First-principles data

According to DFT-PBEsol, rhombohedral SrAg2Se2 (space group R-3m) has a ΔE relative to P-3m1 of 66.47 meV atom⁻¹. According to PET-MAD-S 1.6 (machine-learned potential), rhombohedral La2O3 (space group R-3) has a ΔE relative to P-3m1 of 102.4 meV atom⁻¹.